When carbon interstitial migration in c-In₂O₃ (path: the lowest for long-range travel, charge +4) is calculated with DFT-PBEsol (remark: a rival form or path lies close; not checked against measurements), the minimum eigenvalue of ΔP_ij = P_ij(saddle) − ⟨P_ij(ground state)⟩, averaged over orientations, P being the elastic dipole tensor (positive for expansion) is -9.0 eV, the ΔP_2 (ΔP_1 ≤ ΔP_2 ≤ ΔP_3), principal values of the saddle-point elastic dipole minus the orientation-averaged ground-state dipole, positive = expansive is 1.0 eV and the largest principal value of the saddle-point elastic dipole tensor relative to the orientationally averaged ground-state dipole tensor (positive for lattice expansion) is 3.9 eV.
We ran DFT-r2SCAN on copper interstitial migration in ZrHfO₄ (No. 7) (an ordered alloy, path: the lowest for long-range travel along one line, charge +2) (remark: a rival form or path lies close; the supercell may bias an open shell's anisotropy; not checked against measurements) and found that its minimum eigenvalue of ΔP_ij = P_ij(saddle) − ⟨P_ij(ground state)⟩, averaged over orientations, P being the elastic dipole tensor (positive for expansion) is -4.0 eV, its ΔP_2 (ΔP_1 ≤ ΔP_2 ≤ ΔP_3), principal values of the saddle-point elastic dipole minus the orientation-averaged ground-state dipole, positive = expansive is 1.2 eV and its largest principal value of the saddle-point elastic dipole tensor relative to the orientationally averaged ground-state dipole tensor (positive for lattice expansion) is 12.9 eV.
We ran DFT-HSE06 on tin interstitial migration in zinc-blende GaAs (No. 216) (path: the lowest for long-range travel, charge +2) (remark: a rival form or path lies close; the same calculation in r2SCAN missed its lab check) and found that its minimum eigenvalue of ΔP_ij = P_ij(saddle) − ⟨P_ij(ground state)⟩, averaged over orientations, P being the elastic dipole tensor (positive for expansion) is -3.0 eV, its ΔP_2 (ΔP_1 ≤ ΔP_2 ≤ ΔP_3), principal values of the saddle-point elastic dipole minus the orientation-averaged ground-state dipole, positive = expansive is -0.3 eV and its largest principal value of the saddle-point elastic dipole tensor relative to the orientationally averaged ground-state dipole tensor (positive for lattice expansion) is 2.0 eV.
When vacancy-assisted diffusion of substitutional vanadium on molybdenum sites in body-centered cubic Mo (path: the lowest for long-range travel) is calculated with DFT-r2SCAN (remark: a rival form or path lies close; the same calculation in PBEsol missed its lab check), the minimum eigenvalue of ΔP_ij = P_ij(saddle) − ⟨P_ij(ground state)⟩, averaged over orientations, P being the elastic dipole tensor (positive for expansion) is -1.6 eV, the ΔP_2 (ΔP_1 ≤ ΔP_2 ≤ ΔP_3), principal values of the saddle-point elastic dipole minus the orientation-averaged ground-state dipole, positive = expansive is 4.1 eV and the largest principal value of the saddle-point elastic dipole tensor relative to the orientationally averaged ground-state dipole tensor (positive for lattice expansion) is 4.1 eV.
When hydrogen interstitial migration in Rh (No. 225) (path: the lowest for long-range travel) is calculated with DFT-PBEsol (remark: this method missed its lab check), the minimum eigenvalue of ΔP_ij = P_ij(saddle) − ⟨P_ij(ground state)⟩, averaged over orientations, P being the elastic dipole tensor (positive for expansion) is -1.0 eV, the ΔP_2 (ΔP_1 ≤ ΔP_2 ≤ ΔP_3), principal values of the saddle-point elastic dipole minus the orientation-averaged ground-state dipole, positive = expansive is 3.8 eV and the largest principal value of the saddle-point elastic dipole tensor relative to the orientationally averaged ground-state dipole tensor (positive for lattice expansion) is 3.8 eV.
When palladium interstitial migration in α-quartz SiO₂ (No. 154) (path: the lowest for long-range travel along one line, charge +1) is calculated with DFT-PBEsol (remark: a rival form or path lies close; the supercell may bias an open shell's anisotropy; not checked against measurements), the minimum eigenvalue of ΔP_ij = P_ij(saddle) − ⟨P_ij(ground state)⟩, averaged over orientations, P being the elastic dipole tensor (positive for expansion) is -0.4 eV, the ΔP_2 (ΔP_1 ≤ ΔP_2 ≤ ΔP_3), principal values of the saddle-point elastic dipole minus the orientation-averaged ground-state dipole, positive = expansive is 0.4 eV and the largest principal value of the saddle-point elastic dipole tensor relative to the orientationally averaged ground-state dipole tensor (positive for lattice expansion) is 3.6 eV.
We ran DFT-r2SCAN on vacancy-assisted diffusion of substitutional boron on silicon sites in diamond cubic Si (No. 227) (path: the lowest for long-range travel, charge 0) (remark: a rival form or path lies close; this method missed its lab check) and found that its minimum eigenvalue of ΔP_ij = P_ij(saddle) − ⟨P_ij(ground state)⟩, averaged over orientations, P being the elastic dipole tensor (positive for expansion) is -16.1 eV, its ΔP_2 (ΔP_1 ≤ ΔP_2 ≤ ΔP_3), principal values of the saddle-point elastic dipole minus the orientation-averaged ground-state dipole, positive = expansive is -6.3 eV and its largest principal value of the saddle-point elastic dipole tensor relative to the orientationally averaged ground-state dipole tensor (positive for lattice expansion) is 5.7 eV.
When sodium interstitial migration in diamond-cubic Ge (No. 227) (path: the lowest for long-range travel, charge +1) is calculated with DFT-HSE06 (remark: the same calculation in r2SCAN missed its lab check), the minimum eigenvalue of ΔP_ij = P_ij(saddle) − ⟨P_ij(ground state)⟩, averaged over orientations, P being the elastic dipole tensor (positive for expansion) is -3.8 eV, the ΔP_2 (ΔP_1 ≤ ΔP_2 ≤ ΔP_3), principal values of the saddle-point elastic dipole minus the orientation-averaged ground-state dipole, positive = expansive is 4.9 eV and the largest principal value of the saddle-point elastic dipole tensor relative to the orientationally averaged ground-state dipole tensor (positive for lattice expansion) is 4.9 eV.
We ran DFT-PBEsol on indium interstitial migration in baddeleyite-type HfO₂ (path: the lowest for long-range travel within one plane, charge +3) (remark: a rival form or path lies close; not checked against measurements) and found that its minimum eigenvalue of ΔP_ij = P_ij(saddle) − ⟨P_ij(ground state)⟩, averaged over orientations, P being the elastic dipole tensor (positive for expansion) is 3.5 eV, its ΔP_2 (ΔP_1 ≤ ΔP_2 ≤ ΔP_3), principal values of the saddle-point elastic dipole minus the orientation-averaged ground-state dipole, positive = expansive is 10.8 eV and its largest principal value of the saddle-point elastic dipole tensor relative to the orientationally averaged ground-state dipole tensor (positive for lattice expansion) is 18.0 eV.
We ran DFT-PBEsol on indium interstitial migration in sapphire (Al₂O₃) (path: the lowest for long-range travel, charge +3) (remark: not checked against measurements) and found that its minimum eigenvalue of ΔP_ij = P_ij(saddle) − ⟨P_ij(ground state)⟩, averaged over orientations, P being the elastic dipole tensor (positive for expansion) is -10.6 eV, its ΔP_2 (ΔP_1 ≤ ΔP_2 ≤ ΔP_3), principal values of the saddle-point elastic dipole minus the orientation-averaged ground-state dipole, positive = expansive is 0.7 eV and its largest principal value of the saddle-point elastic dipole tensor relative to the orientationally averaged ground-state dipole tensor (positive for lattice expansion) is 37.2 eV.
When molybdenum interstitial migration in 4H-SiC (path: the lowest for long-range travel within one plane, charge +1) is calculated with DFT-r2SCAN (remark: a rival form or path lies close; the supercell may bias an open shell's anisotropy; not checked against measurements), the minimum eigenvalue of ΔP_ij = P_ij(saddle) − ⟨P_ij(ground state)⟩, averaged over orientations, P being the elastic dipole tensor (positive for expansion) is -3.3 eV, the ΔP_2 (ΔP_1 ≤ ΔP_2 ≤ ΔP_3), principal values of the saddle-point elastic dipole minus the orientation-averaged ground-state dipole, positive = expansive is 7.0 eV and the largest principal value of the saddle-point elastic dipole tensor relative to the orientationally averaged ground-state dipole tensor (positive for lattice expansion) is 16.1 eV.
When beryllium interstitial migration in monoclinic Ga₂O₃ (path: the lowest for long-range travel along one line, charge +2) is calculated with DFT-PBEsol (remark: not checked against measurements), the minimum eigenvalue of ΔP_ij = P_ij(saddle) − ⟨P_ij(ground state)⟩, averaged over orientations, P being the elastic dipole tensor (positive for expansion) is -1.4 eV, the ΔP_2 (ΔP_1 ≤ ΔP_2 ≤ ΔP_3), principal values of the saddle-point elastic dipole minus the orientation-averaged ground-state dipole, positive = expansive is 1.5 eV and the largest principal value of the saddle-point elastic dipole tensor relative to the orientationally averaged ground-state dipole tensor (positive for lattice expansion) is 5.7 eV.